[DFT (r2SCAN)] Sr2Ga2Al (C2/m), Cu substituting for Ga (9-fold site), 1 in 12: a-axis length = 11.42 angstrom, b-axis length = 4.665 angstrom, c lattice constant = 11.43 angstrom, mean dopant–neighbour distance over the 2 closest atoms = 2.538 angstrom, change in average atomic volume = -0.601 %
[DFT (r2SCAN)] orthorhombic YZrZn (Cmcm), scandium-for-zirconium substitution, 1 of 12 replaced: a-axis length = 3.425 angstrom, b-axis length = 15.90 angstrom, c lattice constant = 5.014 angstrom, mean dopant–neighbour distance over the 12 closest atoms = 3.270 angstrom, change in average atomic volume = 0.197 %
[DFT (r2SCAN)] trigonal Co2AlSi2 (P-3m1), thallium-for-aluminum substitution, 1 of 6 replaced: a-axis length = 3.952 angstrom, c lattice constant = 4.588 angstrom, mean dopant–neighbour distance over the 6 closest atoms = 2.474 angstrom, change in average atomic volume = 3.114 %
[DFT (r2SCAN)] tetragonal Mg2CdZn2Te5 (I-4m2): a-axis length = 4.468 angstrom, c lattice constant = 31.97 angstrom
[DFT (r2SCAN)] rutile tin dioxide, chromium-for-tin substitution, 1 of 8 replaced: a-axis length = 4.718 angstrom, c lattice constant = 3.171 angstrom, mean dopant–neighbour distance over the 6 closest atoms = 1.949 angstrom, change in average atomic volume = -2.687 %
[DFT (r2SCAN)] orthorhombic CdHg3STe3 (Amm2), antimony-for-tellurium substitution (next to 4 Hg), Sb doping level: 8.33%: a-axis length = 4.503 angstrom, b-axis length = 9.084 angstrom, c lattice constant = 12.83 angstrom, mean dopant–neighbour distance over the 4 closest atoms = 2.713 angstrom, change in average atomic volume = -0.260 %
[hybrid DFT (HSE06)] trigonal RaAs2O6 (P-31m): a-axis length = 4.897 angstrom, c lattice constant = 6.031 angstrom, mass per unit volume = 6.255 g/cm3, mean nearest-neighbor separation = 1.936 angstrom, minimum nearest-neighbour distance = 1.835 angstrom
[hybrid DFT (HSE06)] B-type scandium oxide (C2/m), palladium-for-scandium substitution (site 3 of 3), 1 of 12 replaced: a-axis length = 13.17 angstrom, b-axis length = 3.197 angstrom, c lattice constant = 7.998 angstrom, mean dopant–neighbour distance over the 6 closest atoms = 2.111 angstrom, change in average atomic volume = -0.231 %
[DFT (r2SCAN)] Ag3NO3Se (R3c), Sn substituting for N, 1 in 4: a-axis length = 8.562 angstrom, c lattice constant = 11.91 angstrom, average distance from the dopant site to its nearest neighbor = 2.626 angstrom, change in average atomic volume = 5.576 %
[r2SCAN+D3(BJ)] Hf2ZrVS8 (P2/m): a-axis length = 6.170 angstrom, b-axis length = 3.571 angstrom, c lattice constant = 11.60 angstrom
[DFT (r2SCAN)] Ru2PdNiGe4 (Pm): a-axis length = 5.669 angstrom, b-axis length = 3.207 angstrom, c lattice constant = 6.508 angstrom, mass per unit volume = 9.232 g/cm3, mean nearest-neighbor separation = 2.443 angstrom, mean nearest-neighbour (NN) distance of germanium for a coordination number of 6 = 2.510 angstrom
[DFT (r2SCAN)] rhombohedral SrAu2Cu (R-3m), silver-for-copper substitution, 1 of 8 replaced: a-axis length = 4.483 angstrom, c lattice constant = 15.79 angstrom, mean dopant–neighbour distance over the 6 closest atoms = 2.749 angstrom, change in average atomic volume = 1.003 %
[hybrid DFT (HSE06)] orthorhombic ZnAg2SiS4 (Fmm2) (remark: doubtful: a label or description may not fit the structure that was computed): a-axis length = 7.478 angstrom, b-axis length = 7.480 angstrom
[hybrid DFT (HSE06)] post-perovskite magnesium metagermanate, sulfur-for-oxygen substitution (4-fold site), 1 of 18 replaced: a-axis length = 2.824 angstrom, b-axis length = 9.631 angstrom, c lattice constant = 7.260 angstrom, mean dopant–neighbour distance over the 4 closest atoms = 2.277 angstrom, change in average atomic volume = 8.543 %
[DFT (r2SCAN)] LiNbO3-type zinc metastannate, palladium-for-tin substitution, 1 of 8 replaced: a-axis length = 5.258 angstrom, c lattice constant = 13.96 angstrom, mean dopant–neighbour distance over the 6 closest atoms = 2.028 angstrom, change in average atomic volume = -0.860 %
[DFT (r2SCAN)] monoclinic copper germanium sulfide (Cm), ruthenium-for-germanium substitution, 1 of 5 replaced: a-axis length = 6.453 angstrom, b-axis length = 11.07 angstrom, c lattice constant = 3.744 angstrom, mean dopant–neighbour distance over the 4 closest atoms = 2.245 angstrom, change in average atomic volume = -0.798 %
[r2SCAN+rVV10] trigonal Pb5SnS5Te (P3m1), aluminum-for-tin substitution, 1 of 4 replaced (remark: doubtful: the cells may differ in a second way, such as a distortion that only some of them made, so their differences needn't come from the stated change): a-axis length = 4.052 angstrom, c lattice constant = 23.58 angstrom
[hybrid DFT (HSE06)] Ruddlesden-Popper Ba2SnO4 (I4/mmm), Pb substituting for Sn, 1 in 5: a-axis length = 4.186 angstrom, c lattice constant = 13.24 angstrom, mean dopant–neighbour distance over the 6 closest atoms = 2.147 angstrom, change in average atomic volume = 1.485 %
[DFT (r2SCAN)] hexagonal Mn2Ge (P63/mmc), arsenic-for-manganese substitution (11-fold site), 1 of 24 replaced: a-axis length = 4.272 angstrom, c lattice constant = 5.324 angstrom, mean dopant–neighbour distance over the 11 closest atoms = 2.689 angstrom, change in average atomic volume = 1.897 %
[DFT (r2SCAN)] BaLaAl2O6 (Fm-3m), Sc substituting for La, 1 in 4: a-axis length = 7.689 angstrom, change in average atomic volume = -0.211 %
[DFT (r2SCAN)] orthorhombic YAlGeO5 (Pbam), antimony-for-germanium substitution, 1 of 4 replaced: a-axis length = 7.211 angstrom, b-axis length = 8.462 angstrom, c lattice constant = 5.687 angstrom, mean dopant–neighbour distance over the 5 closest atoms = 2.009 angstrom, change in average atomic volume = 2.443 %
[DFT-PBEsol] Ta2V3Ni (R-3m): a-axis length = 4.865 angstrom, c lattice constant = 12.37 angstrom
[DFT-PBEsol] cubic perovskite strontium metasilicate, zirconium-for-strontium substitution, 1 of 8 replaced: a-axis length = 3.657 angstrom, mean dopant–neighbour distance over the 12 closest atoms = 2.540 angstrom, change in average atomic volume = 0.448 %
[DFT-PBEsol] Ti2V2CrC5 (R3m): a-axis length = 2.946 angstrom, c lattice constant = 36.07 angstrom
[r2SCAN+rVV10] monoclinic NbWSe2Te2 (Cm), bismuth-for-selenium substitution (site 1 of 4), Bi doping level: 6.25%: a-axis length = 28.18 angstrom, b-axis length = 3.483 angstrom, c lattice constant = 6.011 angstrom, mean dopant–neighbour distance over the 3 closest atoms = 2.944 angstrom, change in average atomic volume = 0.544 %
[DFT (r2SCAN)] La8As3PS4 (R-3m): a-axis length = 8.550 angstrom, c lattice constant = 20.81 angstrom
[DFT (r2SCAN)] monoclinic Pt11In5 (P2/m): a-axis length = 5.694 angstrom, b-axis length = 4.076 angstrom, c lattice constant = 11.40 angstrom
[DFT (r2SCAN)] FeRhAl2 (P4/mmm): a-axis length = 2.905 angstrom, c lattice constant = 5.838 angstrom, mass per unit volume = 7.167 g/cm3, mean nearest-neighbor separation = 2.495 angstrom, minimum nearest-neighbour distance = 2.468 angstrom
[hybrid DFT (HSE06)] rhombohedral Cd4HgZnTe6 (R3): a-axis length = 7.939 angstrom, c lattice constant = 22.56 angstrom
[DFT (r2SCAN)] orthorhombic La5AuSn2 (Pbam): a-axis length = 8.362 angstrom, b-axis length = 13.02 angstrom, c lattice constant = 4.880 angstrom
[DFT (r2SCAN)] Pt2Ge (P31m): a-axis length = 6.718 angstrom, c lattice constant = 3.564 angstrom
[DFT (r2SCAN)] tetragonal CaAuZn2Ge (I4mm): a-axis length = 4.157 angstrom, c lattice constant = 11.15 angstrom